First-principles data

At the r2SCAN+D3(BJ) level, tin arsenide [C2/m] shows a highest zone-centre vibration of the computed cell of 233.5 cm⁻¹.

At the PET-MAD-S 1.6 (machine-learned potential) level, Rb2K3NaF6 [C2] shows a highest zone-centre vibration of the computed cell of 342.3 cm⁻¹.

According to vdW-DF2, Cl1 I5 Ir1 P3 Rh2 [Cm] has a highest zone-centre vibration of the computed cell of 380.0 cm⁻¹ and an energy of mixing from Rh3P3I5Cl and Ir3P3I5Cl in the P31m structure of -2.324 meV/atom.

According to r2SCAN meta-GGA, Al1 As1 Ga2 In1 Sb3 [Pm] has a highest zone-centre vibration of the computed cell of 321.3 cm⁻¹ and an energy of mixing from InAl3AsSb3 and InGa3AsSb3 in the Pm structure of 1.934 meV/atom.

At the PET-OMat-S (machine-learned potential) level, Ba1 Mg7 O8 [P-6m2] shows a highest zone-centre vibration of the computed cell of 633.6 cm⁻¹.

According to DFT (PBEsol), KRb3In4Pb2Sn2 [I4mm] has a highest zone-centre vibration of the computed cell of 135.3 cm⁻¹ and an energy of mixing from Rb2In2PbSn and K2In2PbSn in the P4mm structure of 1.009 meV/atom.

According to r2SCAN meta-GGA, Ag1 Li1 O6 Ta2 [R3] has a highest zone-centre vibration of the computed cell of 920.6 cm⁻¹ and an energy of mixing from LiTaO3 and AgTaO3 in the R3c structure of 26.55 meV/atom.

At the r2SCAN meta-GGA level, CuAu3Sn4Sb4 [P-43m] shows a highest zone-centre vibration of the computed cell of 123.0 cm⁻¹ and an energy of mixing from AuSnSb and CuSnSb in the F-43m structure of 7.406 meV/atom.

According to SevenNet-0 (machine-learned potential), germanium diselenide [P3$_1$21] has a highest zone-centre vibration of the computed cell of 252.3 cm⁻¹.

According to HSE06 hybrid DFT, S4 Se1 Te1 Y4 [C2/m] has a highest zone-centre vibration of the computed cell of 320.7 cm⁻¹ and an energy of mixing from Y2S2Se and Y2S2Te in the Immm structure of 11.56 meV/atom.

At the HSE06 hybrid DFT level, Al1 Na1 O6 Pb1 Sn1 [R3] shows a highest zone-centre vibration of the computed cell of 711.9 cm⁻¹ and an energy of mixing from NaAlPb2O6 and NaAlSn2O6 in the R3 structure of -7.555 meV/atom.

According to r2SCAN meta-GGA, Ba6Co2NiGe3 [Cm] (remark: doubtful) has a highest zone-centre vibration of the computed cell of 187.8 cm⁻¹ and an energy of mixing from Ba2NiGe and Ba2CoGe in the R3m structure of -9.754 meV/atom.